Crystal; Case; Method; Remark; Result
clean Ru(10-10); "reaction Hf(NMe2)4 → C8H23HfN4* + H* (by C-H scission; Hf(NMe2)4 = tetrakis(dimethylamido)hafnium) at a full inhibitor layer of aniline (bound by aniline → C6H6N* + ½ H2; 3.3 per nm²), less one molecule per cell,, 0.92 nm² cell"; r2SCAN+rVV10; "not checked against measurements; crowded by its periodic images; r2SCAN+rVV10's magnetism here may be an artefact"; energy barrier with respect to the adsorbed state 0.58 eV
amorphous HfO2 with 6.7 OH per nm²; reaction SiH3Cl → SiH3* + Cl*, 1.19 nm² cell, gas at 10 Pa; transition-state theory on rev-vdW-DF2//r2SCAN+rVV10; "this method missed its lab check on sticking probabilities; a lower path may exist; an adduct forms first, over the path's highest saddle; one patch of a glass that a learned potential made; other bonds change too; the product can fall back, so it assumes a further step that takes 1 s"; "common logarithm of the net per-site reaction rate in s⁻¹ at 150 °C, competition from other reactions ignored 1.2; common logarithm of the net per-site reaction rate in s⁻¹ at 250 °C, competition from other reactions ignored -1.4; common logarithm of the net per-site reaction rate in s⁻¹ at 350 °C, competition from other reactions ignored -3.2; common logarithm of the net per-site reaction rate in s⁻¹ at 450 °C, competition from other reactions ignored -4.5"